Calculated properties

Formula & System & Theory & Remark & Energy relative to AbC AcB stacking [meV per unit cell] & Interlayer spacing between the facing atomic planes [Å] & Electrostatic potential step (vacuum above minus below) [mV] \\
\hline
upper-layer-shifted HfSSe/HfS2 bilayer, 1/6 of the long diagonal from AbC CbA, with HfSSe on top ordered Se-Hf-S from the bottom & commensurate cell strained to a common lattice, A/B/C lettering from the lowest plane up, upper case for anions, AbC AcB at a shift of 1/3 & r2SCAN+rVV10 & not checked against measurements & 39.20 & 3.438 & 59.1 \\